DFT results

Q: What does optB88-vdW//rev-vdW-DF2 give for CH$_{3}$CC/D0_23-ZrAl$_{3}$(110) (Al-terminated) (remark: the same calculation in rev-vdW-DF2 missed its lab check)?
A: The formation energy relative to CH$_{4}$(g) and H$_{2}$(g) is 3.44 eV.